SrRh2Sb (R-3m, no. 166) / r²SCAN / spectral reflectance R(λ) at 450 nm 43 % / spectral reflectance R(λ) at 550 nm 35 % / spectral reflectance R(λ) at 633 nm 50 % / spectral reflectance R(λ) at 650 nm 51 %
Cu5Au6Ga (P2/m, no. 10) / r²SCAN / spectral reflectance R(λ) at 450 nm 52 % / spectral reflectance R(λ) at 550 nm 65 % / spectral reflectance R(λ) at 633 nm 77 % / spectral reflectance R(λ) at 650 nm 79 %
ScMnPt6 (P4/mmm) / r²SCAN / spectral reflectance R(λ) at 450 nm 62 % / spectral reflectance R(λ) at 550 nm 58 % / spectral reflectance R(λ) at 633 nm 55 % / spectral reflectance R(λ) at 650 nm 54 %
InGe2SbTe5 (P3m1, no. 156) / r2SCAN+rVV10 / spectral reflectance R(λ) at 450 nm 64 % / spectral reflectance R(λ) at 550 nm 58 % / spectral reflectance R(λ) at 633 nm 57 % / spectral reflectance R(λ) at 650 nm 57 %
Ta4Ru (I4/m, no. 87) / r²SCAN / spectral reflectance R(λ) at 450 nm 55 % / spectral reflectance R(λ) at 550 nm 56 % / spectral reflectance R(λ) at 633 nm 59 % / spectral reflectance R(λ) at 650 nm 60 %
Pt9AuGa2 (P4/mmm, no. 123) / r²SCAN / spectral reflectance R(λ) at 450 nm 59 % / spectral reflectance R(λ) at 550 nm 67 % / spectral reflectance R(λ) at 633 nm 64 % / spectral reflectance R(λ) at 650 nm 63 %
Sc4C7 (P21/c, no. 14) / r²SCAN / spectral reflectance R(λ) at 450 nm 38 % / spectral reflectance R(λ) at 550 nm 42 % / spectral reflectance R(λ) at 633 nm 43 % / spectral reflectance R(λ) at 650 nm 43 %
CaNi4B (P6/mmm, no. 191) / r²SCAN / spectral reflectance R(λ) at 450 nm 54 % / spectral reflectance R(λ) at 550 nm 56 % / spectral reflectance R(λ) at 633 nm 58 % / spectral reflectance R(λ) at 650 nm 59 %
Pt3InO6 (Cmmm, no. 65) / r²SCAN / spectral reflectance R(λ) at 450 nm 32 % / spectral reflectance R(λ) at 550 nm 33 % / spectral reflectance R(λ) at 633 nm 32 % / spectral reflectance R(λ) at 650 nm 31 %
Sc3SnTe2 (C2/m, no. 12) / r2SCAN+rVV10 / spectral reflectance R(λ) at 450 nm 37 % / spectral reflectance R(λ) at 550 nm 38 % / spectral reflectance R(λ) at 633 nm 42 % / spectral reflectance R(λ) at 650 nm 43 %
Nb2W5Mo5 (C2/m, no. 12) / r²SCAN / spectral reflectance R(λ) at 450 nm 57 % / spectral reflectance R(λ) at 550 nm 56 % / spectral reflectance R(λ) at 633 nm 59 % / spectral reflectance R(λ) at 650 nm 60 %
Zr4CS5 (C2/m, no. 12) / r²SCAN / spectral reflectance R(λ) at 450 nm 36 % / spectral reflectance R(λ) at 550 nm 38 % / spectral reflectance R(λ) at 633 nm 42 % / spectral reflectance R(λ) at 650 nm 42 %